Calculated properties

We ran r²SCAN+rVV10 on C₂₀H₂₆CuN₄O₈ in P-1 and found that its field gradient Vzz (Cu) is 4.37 ×10²¹ V/m², its field gradient's asymmetry (Cu) is 0.77, its quadrupole coupling size (Cu) is 23.2 MHz and its highest NQR line (Cu) is 12.7 MHz. We ran r²SCAN on Sn₃Ti₂Hf₃ in P6₃/mcm and found that its volume is 20.4 Å³ per atom. When MnBiSbO₆ in P4₂nm is calculated with HSE, the calculated band gap is 0.00 eV. We ran r²SCAN+SOC on GaNaSeS in I2₁2₁2₁ and found that its valence spin splitting is 8 meV, its valence spin splitting coefficient α is 0.14 eV Å and its conduction spin splitting is 0.00 meV. We ran r²SCAN on CrFe2Ni in I4/mmm and found that its shear modulus is 90.9 GPa, its Young's modulus is 228 GPa, its Poisson ratio is 0.26, its density is 7.86 g/cm³, its hydrostatic bulk modulus is 155 GPa and its universal anisotropy index is 1.9. We ran r²SCAN shifted to the HSE06 gap on PuMg₂Li₃O₆ in C2/m and found that its refractive index at long wavelengths is 1.89, its electronic permittivity is 3.58, its refractive index at 589 nm is 1.93, its birefringence at long wavelengths is 0.106, its birefringence at 589 nm is 0.116 and its Abbe number is 33. We ran HSE on Tl₃Rb₂CsBr₆ in C2/m and found that its calculated band gap is 3.97 eV. We ran HSE on Ba2Ca(HPO4)2(H2PO4)2 in P21/c and found that its calculated least direct gap is 7.42 eV and its calculated band gap with spin-orbit coupling is 7.42 eV. When Cr2CAs in R-3m is calculated with r²SCAN, the interband ε2 (0.5 eV) is 38, the interband ε2 (0.75 eV) is 28, the interband ε2 (1 eV) is 25, the interband ε2 (1.25 eV) is 29, the interband ε2 (1.5 eV) is 27 and the interband ε2 (2 eV) is 29. When La₆Sb₃TeSe₂ in C2/m is calculated with r²SCAN+rVV10, the elastic constant (C11) is 146 GPa, the elastic constant (C12) is 19.3 GPa, the elastic constant (C13) is 22.5 GPa, the elastic constant (C22) is 107 GPa, the elastic constant (C23) is 62.9 GPa and the elastic constant (C33) is 102 GPa. We ran r²SCAN on La4FeSi in P-1 and found that its mean Bader basin volume (La) is 29.8 Å³, its mean Bader basin volume (Fe) is 24.1 Å³ and its mean Bader basin volume (Si) is 33.7 Å³. When Y3Rh2Ge4 in C2/m is calculated with r²SCAN, the mean Bader charge (Y) is 1.67 e, the mean Bader charge (Rh) is -0.93 e and the mean Bader charge (Ge) is -0.78 e. We ran r²SCAN on RhWTa₆ in I4/mmm and found that its calculated band gap is 0.00 eV. When ZnCu₂NiY in Imm2 is calculated with r²SCAN, the absorption of a small sphere in water (400 to 700 nm) is 20 μm²/μm³ and the absorption of a small sphere in water (700 to 1350 nm) is 4.5 μm²/μm³. When MnNaAs in P4/nmm is calculated with r²SCAN, the gap slope with pressure is -39.7 meV/GPa, the calculated gap slope with log volume is 1.60 eV, the log moment slope with log volume is 0.29 and the hydrostatic bulk modulus is 40.3 GPa. When InMg₂Ge in P2₁/m is calculated with r²SCAN, the plasma frequency is 5.12 eV, the rms Fermi velocity is 9.20 ×10⁵ m/s, the resistivity times mean free path is 18.2 ×10⁻¹⁶ Ω m², the lowest plasma frequency is 4.54 eV, the highest plasma frequency is 5.42 eV and the resistivity times mean free path along best axis is 16.4 ×10⁻¹⁶ Ω m².